r2SCAN predicts that LuAu2Si2 [I4/mmm] has a density of 11.56 g/cm³, an energy above competing phases of 74 meV/atom, a cohesive energy of 4.58 eV/atom and a states at Fermi level of 0.21 per eV per atom. r2SCAN gives YNi2ScO6 [R3] a density of 5.53 g/cm³, an energy above competing phases of 69 meV/atom and a cohesive energy of 5.87 eV/atom.